{"formula": "orthorhombic CaAuAl2 intermetallic", "sg": "Cmcm, no. 63", "xc": "r2SCAN meta-GGA", "electronic DOS in a window of about ±0.2 eV centered on the Fermi energy [states/eV per atom]": 0.283}
{"formula": "tetragonal W2IrRh intermetallic", "sg": "I4/mmm, no. 139", "case": "(100) slab, 7.7-Å-thick slab", "xc": "HSE06 hybrid DFT", "electronic DOS in a window of about ±0.2 eV centered on the Fermi energy [states/eV per atom]": 0.716}